formula; symmetry; case; method; density of states within about 0.4 eV of the Fermi energy [states/eV per atom]
WMoN2; Pmm2; neutral nitrogen vacancy defect (next to 4 Mo and 2 W), calculated in a cell of 32 atoms; r2SCAN meta-GGA; 0.454
C15 HfW2; Fd-3m; -; DFT (PBEsol); 0.454